Computed values

At the DFT-r2SCAN level, interstitial iridium in alpha-aluminum(III) oxide (#167) (N↑ − N↓ equivalent to 1 μB at q = 0 and 0 μB at q = -1, higher-lying local minimum at q = 0) (remark: one charge is never the lowest (negative U); such values missed their lab check) shows a reorganization energy in charge state 0, from the optimized geometry of charge state -1 of 1.68 eV, a Huang–Rhys factor in charge state 0, starting from the geometry of charge state -1 of 59, an effective phonon energy ħΩ in charge state 0, along the 0/-1 configuration coordinate of 23 meV, a reorganization energy in charge state -1, from the optimized geometry of charge state 0 of 1.54 eV, a Huang–Rhys factor in charge state -1, starting from the geometry of charge state 0 of 51 and an effective phonon energy ħΩ in charge state -1, along the 0/-1 configuration coordinate of 24 meV.

At the ωB97M-V//ωB97X-D3(BJ) level, the gas-phase reaction Hf(CH3O)3Cp + Si(OH)(CH3)(OSiH3)2 → Hf(OSi(CH3)(OSiH3)2)(CH3O)2Cp + CH3OH (second reactant: a molecular model of a silanol beside a methyl; surface modeled: a low-k organosilicate) shows an Eckart tunnelling factor κ at 100 °C for the highest TS of 1, an Eckart tunnelling factor κ at 200 °C for the highest TS of 1, an Eckart tunnelling factor κ at 300 °C for the highest TS of 1 and an Eckart tunnelling factor κ at 400 °C for the highest TS of 1.